Compound	Symmetry	Functional	Result
ZnMgNBr	I2₁2₁2₁	at 0 K, r2SCAN	largest clamped electro-optic coefficient 4.75 pm/V; clamped n³r along the optimal direction 41.1 pm/V; max. n³r^S/ε (ε parallel to the field) 2.99 pm/V
Cs₃GeI₃Br₂	Amm2	at 0 K, r2SCAN+rVV10	largest clamped electro-optic coefficient 54.23 pm/V; clamped n³r along the optimal direction 418.2 pm/V; max. n³r^S/ε (ε parallel to the field) 40.87 pm/V
V₂BeO₆	C2	at 0 K, r2SCAN	largest clamped electro-optic coefficient 2.36 pm/V; clamped n³r along the optimal direction 15.6 pm/V; max. n³r^S/ε (ε parallel to the field) 1.99 pm/V
CdHgSiTe₄	P4̄2₁m	at 0 K, r2SCAN+rVV10	largest clamped electro-optic coefficient 9.78 pm/V; clamped n³r along the optimal direction 248.2 pm/V; max. n³r^S/ε (ε parallel to the field) 18.01 pm/V
YPb₂OF₅	Imm2	at 0 K, PBEsol	largest clamped electro-optic coefficient 4.89 pm/V; maximum clamped electro-optic figure of merit n³r 30.5 pm/V; max. n³r^S/ε (ε parallel to the field) 1.58 pm/V
Ti₅Ba₆GeO₁₈	Amm2	at 0 K, r2SCAN+rVV10	largest clamped electro-optic coefficient 43.20 pm/V; clamped n³r along the optimal direction 531.6 pm/V; max. n³r^S/ε (ε parallel to the field) 7.35 pm/V
LiIO₃	P6₃	at 0 K, r2SCAN	largest clamped electro-optic coefficient 8.27 pm/V; clamped n³r along the optimal direction 49.3 pm/V; max. n³r^S/ε (ε parallel to the field) 7.28 pm/V
IrBaCsH₆	F4̄3m	at 0 K, r2SCAN	largest clamped electro-optic coefficient 8.31 pm/V; max. n³r^S/ε (ε parallel to the field) 5.47 pm/V; clamped n³r along the optimal direction 51.4 pm/V
Nb₃K₃RbSbO₁₂	Cm	at 0 K, r2SCAN	largest clamped electro-optic coefficient 109.08 pm/V; clamped n³r along the optimal direction 1222.2 pm/V; max. n³r^S/ε (ε parallel to the field) 9.91 pm/V
AgCdN₃O₆	R3	at 0 K, r2SCAN	largest clamped electro-optic coefficient 5.98 pm/V; maximum clamped electro-optic figure of merit n³r 19.5 pm/V; n³r^S/ε in the optimum orientation (ε ∥ applied field) 5.92 pm/V
MoVKO₆	Cm	at 0 K, r2SCAN	largest clamped electro-optic coefficient 2.62 pm/V; max. n³r^S/ε (ε parallel to the field) 3.04 pm/V; clamped n³r along the optimal direction 20.9 pm/V
Ti₂CaSrO₆	Pbcm	at 0 K, the Pockels tensor	largest clamped electro-optic coefficient 0.00 pm/V; max. n³r^S/ε (ε parallel to the field) 0.00 pm/V; clamped n³r along the optimal direction 0.0 pm/V